Simulation summary

At the r2SCAN+SOC level, Zr4Pd4LiAg3 (space group Imm2) (remark: doubtful: it includes the strain energy of another functional's geometry) shows a ΔH_mix relative to ZrPdAg (I4mm) and ZrPdLi (I4mm) of -10.16 meV atom⁻¹.